Simulation summary

* In2TeS4 (I4/m), at 300 K: r2SCAN+rVV10 phonon frequency below which 50% of the heat is carried 37 1/cm, phonon frequency below which 90% of the heat is carried 91 1/cm
* Cu2CdGeSe3S (Cm): r2SCAN (remark: without LO-TO splitting) maximum zone-center phonon frequency (no LO-TO splitting) 337 1/cm
* SrIn(BF4)F2 (P1): r2SCAN+rVV10 (remark: without LO-TO splitting) maximum zone-center phonon frequency (no LO-TO splitting) 1114 1/cm
* Ba2CrSbO6 (Fm-3m), at 300 K: r2SCAN+U phonon frequency below which 50% of the heat is carried 73 1/cm, phonon frequency below which 90% of the heat is carried 213 1/cm